Simulation summary

[PBEsol+D3(BJ)] K₃Ag₃As₂ [R3̄m, #166] (remark: doubtful: it includes the strain energy of another functional's geometry): formation energy from the elements = -0.3 eV atom⁻¹
[HSE06+D3] PtS₂Cl₂ [C2/m, #12], ultrathin sheet, 3-layer slab: calculated minimum direct band gap = 1.390 eV
[LDA] MoRh₃Zn₂ [P4/mmm, #123]: calculated energy band gap = 0.0 eV
[r²SCAN] CaMg₁₄Zr [P6̄m2, #187], neutral antisite calcium on the magnesium sublattice (next to 2 Ca and 10 Mg), cell size N_atoms = 32: DOS near E_F (about ±0.4 eV) = 0.527 states/eV per atom